First-principles data

[DFT (r2SCAN)] MgTi7O12 (C2/c, monoclinic): highest magnetic moment on any atom = 0.75 μ_B, magnetization = 0.32 T, magnitude of the spin polarisation P at the Fermi energy = 90 %, energy advantage of parallel spin alignment over the best alternative arrangement = 11 meV per magnetic atom
[DFT (r2SCAN)] Nb12VO12 (Im-3m, cubic) (remark: the magnetic order is undecided): highest magnetic moment on any atom = 0.35 μ_B, magnetization = 0.00 T, magnitude of the spin polarisation P at the Fermi energy = 3 %, energy advantage of parallel spin alignment over the best alternative arrangement = 0.0 meV per magnetic atom
[DFT (r2SCAN)] Mn8Si (P2_1/m, monoclinic): highest magnetic moment on any atom = 3.78 μ_B, magnetization = 0.11 T, magnitude of the spin polarisation P at the Fermi energy = 34 %, energy advantage of parallel spin alignment over the best alternative arrangement = -213 meV per magnetic atom
[r2SCAN+rVV10] Mg5CrAs4 (P-3m1): highest magnetic moment on any atom = 3.47 μ_B, magnitude of the spin polarisation P at the Fermi energy = 26 %, energy advantage of parallel spin alignment over the best alternative arrangement = -152 meV per magnetic atom
[r2SCAN+rVV10] RuIrTeO6 (P21/c): highest magnetic moment on any atom = 0.79 μ_B, magnetization = 0.00 T, magnitude of the spin polarisation P at the Fermi energy = 0.00 %, energy advantage of parallel spin alignment over the best alternative arrangement = -69 meV per magnetic atom
[DFT (r2SCAN)] HfMo2O5 (C2/c, monoclinic) (remark: the magnetic order is undecided): highest magnetic moment on any atom = 0.74 μ_B
[r2SCAN+U] SrCuCrF6 (P2_1, monoclinic) (remark: the magnetic order is undecided): highest magnetic moment on any atom = 2.38 μ_B, magnetization = 0.00 T, energy advantage of parallel spin alignment over the best alternative arrangement = 0.0 meV per magnetic atom
[r2SCAN+U] Y2Cu2O5 (I4_1/amd, tetragonal): highest magnetic moment on any atom = 0.61 μ_B, magnetization = 0.00 T, energy advantage of parallel spin alignment over the best alternative arrangement = -47 meV per magnetic atom
[r2SCAN+rVV10] NiAuO2(NO3) (Pbca, orthorhombic): highest magnetic moment on any atom = 1.61 μ_B, magnetization = 0.00 T, energy advantage of parallel spin alignment over the best alternative arrangement = -14 meV per magnetic atom
[DFT (r2SCAN)] Ti3NbO8 (P2/m, monoclinic) (remark: the magnetic order is undecided): highest magnetic moment on any atom = 0.11 μ_B, magnetization = 0.05 T, magnitude of the spin polarisation P at the Fermi energy = 64 %, energy advantage of parallel spin alignment over the best alternative arrangement = 2 meV per magnetic atom
[DFT (r2SCAN)] Sc2CrMoN5 (C2/m, monoclinic): highest magnetic moment on any atom = 2.30 μ_B, magnetization = 0.00 T, magnitude of the spin polarisation P at the Fermi energy = 0.00 %, energy advantage of parallel spin alignment over the best alternative arrangement = -107 meV per magnetic atom
[DFT (r2SCAN)] Mg14AlCr3O6(CO3)14 (R3, rhombohedral) (remark: the magnetic order is undecided): highest magnetic moment on any atom = 2.32 μ_B, energy advantage of parallel spin alignment over the best alternative arrangement = -29 meV per magnetic atom
[DFT (r2SCAN)] Mo3BN5 (P1, triclinic): highest magnetic moment on any atom = 0.80 μ_B, magnetization = 0.03 T, magnitude of the spin polarisation P at the Fermi energy = 50 %
[DFT (r2SCAN)] Be4NiO5 (Pmn2_1, orthorhombic): highest magnetic moment on any atom = 1.56 μ_B, magnetization = 0.00 T, energy advantage of parallel spin alignment over the best alternative arrangement = -95 meV per magnetic atom
[r2SCAN+U] Ni2MoO6 (P1, triclinic) (remark: the magnetic order is undecided): highest magnetic moment on any atom = 1.68 μ_B, magnetization = 0.04 T, energy advantage of parallel spin alignment over the best alternative arrangement = -28 meV per magnetic atom
[DFT (r2SCAN)] Ti5CrIn2 (I4/mcm, tetragonal): highest magnetic moment on any atom = 2.23 μ_B, magnetization = 0.12 T, magnitude of the spin polarisation P at the Fermi energy = 10 %, energy advantage of parallel spin alignment over the best alternative arrangement = -5 meV per magnetic atom